{"compound": "WTeSe", "space_group": "C2/m", "method": "r2SCAN+rVV10", "states at the Fermi level per eV per atom of its element (W 5d)": 0.32, "states at the Fermi level per eV per atom of its element (Te 5s)": 0.004, "states at the Fermi level per eV per atom of its element (Te 5p)": 0.27, "states at the Fermi level per eV per atom of its element (Se 4p)": 0.065}
{"compound": "La2MgNi3Sb4", "space_group": "P-4m2", "method": "r2SCAN meta-GGA", "volume [Å³ per atom]": 22}
{"compound": "Na3Np2MoN6", "space_group": "C2/m", "method": "r2SCAN meta-GGA", "hole mass (along b) [m_e]": 0.27, "hole mass (along a) [m_e]": 0.31}
{"compound": "NbRu", "space_group": "P4/mmm", "method": "r2SCAN meta-GGA", "states at the Fermi level [per eV per atom]": 1.12}